Calculated properties

substitutional Ta at the Ir site 2.3 Å below the Al/Ir-terminated IrAl(110) surface / r2SCAN+rVV10 on rescaled rev-vdW-DF2 geometries (remark: the same calculation in rev-vdW-DF2 missed its lab check on pure metals) / E_f(Ta_Ir) with respect to solid Ta and Ir: 1.68 eV / energy of segregation from the corresponding site 4.4 Å deep to this site (negative if favorable): -1.57 eV
CoSi2(110) slab with one W atom substituted at the Co site 3.8 Å below its Co/Si-terminated surface / BEEF-vdW on rescaled rev-vdW-DF2 geometries (remark: the same calculation in rev-vdW-DF2 missed its lab check on pure metals; metastable, as the impurity lies lower away from the site) / energy to replace one cobalt atom with tungsten, using solid tungsten and ferromagnetic solid cobalt as reservoirs: 2.44 eV
Ge in place of one Ti atom 1.0 Å below the Si-terminated C54-TiSi2(111) surface, axes a < b < c, Ge relaxes off the site / r2SCAN+rVV10 on rescaled rev-vdW-DF2 geometries (remark: the same calculation in rev-vdW-DF2 missed its lab check on pure metals; the clean surface is partly reconstructed) / E_f(Ge_Ti) with respect to solid Ge and Ti: 2.49 eV / energy of segregation from the corresponding site 4.7 Å deep to this site (negative if favorable): -2.24 eV
Ge in place of one N atom 2.4 Å below the N-terminated ε-TaN(10-11) surface / rev-vdW-DF2 (remark: this method missed its lab check on pure metals) / substitution energy (Ge taken from solid Ge, N returned to gaseous NH3 minus 3/2 H2): 5.98 eV / energy of segregation from the corresponding site 4.8 Å deep to this site (negative if favorable): -0.44 eV